Computed values

- gas-phase ion-pair formation e⁻ + PHMe → PMe⁺ + H⁻ + e⁻: r²SCAN-D4//ωB97X-D3(BJ) (remark: not checked against measurements) thermochemical threshold Eth(0 K) 11.43 eV
- a regular O atom near the interface of amorphous HfO2 on amorphous InGa3Zn2O8, 0.7 Å into the amorphous InGa3Zn2O8 from interface 1, total charge +1, reaction: O-H → H on another O, sought towards the channel's middle: HISS (remark: one path at one site in one model; not checked against measurements) activation energy of the forward reaction 0.91 eV, reverse activation energy 0.78 eV, energy difference between final and initial states, E_f − Ei 0.12 eV